DFT results

## monoclinic HfO2 in P21/c, C on O's site next to Sc on Hf's site, charge 0, spin 1/2, on the O site with 3 Hf at a mean 2.08 Å, about C1 symmetry, nucleus: Sc with 6 O at 2.11 to 2.22 Å and 1 C at 2.29 Å, part of the defect, 2.29 Å from the atom with the most spin
r2SCAN on HSE06 geometries results
remark: transition-metal guests' couplings missed their lab check
isotropic ⁴⁵Sc hyperfine coupling constant A_iso: 8.21 MHz
anisotropic hyperfine constant b of ⁴⁵Sc (A∥ = a + 2b): 3.09 MHz